| formula | space group | case | functional | remark | result |
|---|---|---|---|---|---|
| Hf₂GaSi₂ | #71 | - | SCAN+rVV10 | - | N(E) within ~0.2 eV of EF 0.407 states/eV per atom |
| Ge₃Si₃C₈ | #160 | - | DFT-r2SCAN | - | electron effective mass m* 0.27 m_0 |
| ScRh₄In₃ | #166 | - | DFT (LDA) | - | V/N 15.8 Å³ per atom |
| Ge₃Si | #11 | -1% biaxial strain in the (001) plane | DFT (LDA) | without LO-TO splitting | maximum zone-center phonon frequency (no LO-TO splitting) 486 cm-1 |